Calculated properties

DD-RSH-CAM run on WO3 (space group P21/c, #14), point defect Pt_W (remark: this charge state isn't settled) finished: nearest-neighbor Pt-O distance (charge state +4) = 1.87 Å, displacement of Pt from the lattice site in charge state +4 = 0.43 Å, nearest-neighbor Pt-O distance (charge state +1) = 1.90 Å, displacement of Pt from the lattice site in charge state +1 = 0.25 Å, nearest-neighbor Pt-O distance (charge state 0) = 1.89 Å, displacement of Pt from the lattice site in charge state 0 = 0.26 Å